DFT results

According to r²SCAN, Bi substituting for Mg (site 2 of 2) in dimagnesium silicate (Mg2SiO4) [P-3m1, no. 164] (site fraction 1/12) has a net spin magnetisation per cell of 1 μB and a maximum local spin moment of 0.197 μB.

At the PET-OMAD-S (machine-learned potential) level, Ir4Bi3AsS4 [R3] shows an isotropic shear modulus μ (Hill approximation) of 85.04 GPa, an isotropic Young's modulus in the Voigt–Reuss–Hill (VRH) scheme of 214.2 GPa, a maximum zone-centre vibrational frequency of the computational cell of 357.5 cm⁻¹, a ΔE_mix vs. P213 IrBiS and P213 IrAsS of 38.70 meV/atom, a ν (Hill average) of 0.259 and a longitudinal acoustic velocity (polycrystalline average) of 4.674 km s⁻¹.

According to r²SCAN, Ca2PtAu [Amm2, no. 38] has a length of lattice vector a of 4.477 Å, a b lattice parameter of 3.955 Å, a lattice constant c of 10.79 Å, a crystallographic density Dx of 8.211 g/cm^3, a mean nearest-neighbour (NN) spacing of 2.919 Å and a shortest interatomic distance of 2.812 Å.

According to HSE06, Hg substituting for Zn in CdZnSi2As4 [I-4, no. 82] (site fraction 1/8) has a substitutional energy of 0.81 eV.

At the MACE-MPA-0 (machine-learned potential) level, ZrTiGeSi3 [C2] shows a volume per atom of 15.7 A^3/atom.

At the HSE06 level, a (100)-oriented film of Mn2Ga5 (thickness ~9 Å, In replacing the outermost Ga atoms) (remark: doubtful) shows a work function of 4.03 eV.

According to vdW-DF3-opt1, a two-dimensional crystal of zirconium disulphide (ZrS2) [R-3m, no. 166] (3 monolayers) has a directionally averaged hole effective mass (harmonic mean) of 0.256 m_e.

According to r2SCAN+D3(BJ)-ATM, the (100) facet of Rb2TiCl4Br2 [I4/mmm, no. 139] (7.1-Å-thick slab) has a computed energy band gap of 2.25 eV.

According to PET-MAD-S 1.6+D3(BJ) (machine-learned potential), ordered InTe0.75S0.25 [Pm, no. 6] (remark: doubtful: it relaxed to a cell whose proportions differ from the given one's by over 8%) has a heat of formation of -0.48 eV/atom.

According to optB86b-vdW, Ti2Cu3Ga [P2/m, no. 10] has a computed energy band gap of 0.00 eV.

According to SCAN, Mg2CdY3Au2Ag [Amm2, no. 38] has an electronic density of states near the Fermi level (within about 0.4 eV) of 0.679 states/eV per atom.

According to PBEsol, the (101) facet of tetragonal magnesium difluoride (12.8-Å-thick slab) has a surface energy γ of 0.78 J/m2.